Computed values

Compound, Symmetry, Functional, Remark, Energy relative to the composition-weighted average of AuBi and AuIn in their P63/mmc forms [meV/atom]
Au6In5Bi, R32, GGA-PBEsol, doubtful, -1.594